formula & system & method & remark & Gibbs free energy of the second transition state (H transfer) relative to the separated reactants at 25 °C [kJ/mol] \\
\hline
hydrolysis of the Si–N bond in the silicon nitride cluster model SiF3-NHSi(NH2)3 by water in aqueous solution & extra explicit H2O: 3, medium: pure water, mechanism: associative & LC-ωPBE-D3(BJ)/SMD//B3LYP-D4 & this method missed its lab check; in ωB97M-V/SMD it lies below a neighboring minimum, so is no barrier from that side & 3.1 \\